Computed values

Calculations on a Re-on-Ta substitution (ReTa) in Ba3SrTa2O9 in P-3m1 (1 in 4) with r2SCAN yield a M_tot per cell of 2 Bohr magnetons. Calculations on Sr2TeBr2 (11-20) in P-3m1 (9.5 Å film) with r2SCAN+rVV10 yield an IP of 5.30 eV. With OFR2, we obtain for Hf5Ti3Ru2 in P1 a density of electronic states g(E) within roughly 0.4 eV on either side of the Fermi level of 1.093 states/eV per atom. With PET-OMat-S (machine-learned potential), we obtain for a Zn-on-Al substitution (ZnAl) (next to 11 Al and 1 Ge) in Al8Ge in I4/mmm (1 in 24) an energy of substitution of 0.11 eV. With HSE06, we obtain for RbLiTe in P4/nmm a calculated largest energy gap near the Fermi level of 3.099 eV and a calculated E_gap (HOMO-LUMO) of 3.099 eV. Calculations on MnPt5Ni6 (010) in Cmmm (16.8 Å film) with PBEsol yield an average nearest-neighbour interatomic distance of 2.545 Å, a distance between the top and bottom atomic planes of the slab of 15.00 Å and a smallest interatomic separation of 2.474 Å. With PET-OMat-S (machine-learned potential), we obtain for Ca3Mg3In2Ga in P-62m an elastic stiffness c44 of 34.62 GPa, a ν_H of 0.282, a longitudinal wave velocity of the polycrystalline aggregate of 4.186 km/s, an isotropic aggregate V_S of 2.305 km/s and a θ_D^el of 256.0 K. With r2SCAN, we obtain for CaNi4Au8 in C2/m a density of electronic states g(E) within roughly 0.4 eV on either side of the Fermi level of 0.729 states/eV per atom. Calculations on the (010) surface of NiAu5Cu6 in Cmmm (5.8 Å film) with PBEsol (remark: doubtful) yield a density of electronic states g(E) within roughly 0.2 eV on either side of the Fermi level of 0.409 states/eV per atom. With HISS, we obtain for NiAl4 (110) in I4/mmm (7.8 Å film) an E_vac − E_F of 4.60 eV. Calculations on Ge4HfSnO8 in P2/m with HSE06 yield a calculated largest energy gap near the Fermi level of 2.536 eV and a calculated E_gap (HOMO-LUMO) of 2.536 eV. Calculations on a two-dimensional crystal of Bi3SbS2Te4 in Pm (1 layer) with HSE06+D3 yield a cleavage energy of 0.25 J/m2.